First-principles data

| Compound | Symmetry | System | Theory | Remark | Result |
|---|---|---|---|---|---|
| α-quartz silicon(IV) oxide | - | Li-N pair (Li_i–N_O), charge +1, spin 1/2, about C1 symmetry, nucleus: Si with 3 O at 1.60 to 1.61 Å and 1 N at 1.73 Å, 1.73 Å from the atom with the most spin | DD-PBE0 on HSE06 geometries | the isotropic part lacks core polarization | isotropic ²⁹Si hyperfine coupling a 37.4 MHz; axial ²⁹Si hyperfine coupling b (A∥ = a + 2b) -0.64 MHz |
| monoclinic hafnium(IV) oxide | P21/c, No. 14 | Fe in an interstitial position, overall spin moment 3 μB when the defect charge is +3, 4 μB when it is +2 | HSE06 | a lower electronic state was found; such values missed their lab check | emission width at 0 K (electron capture at charge +3) 0.66 eV |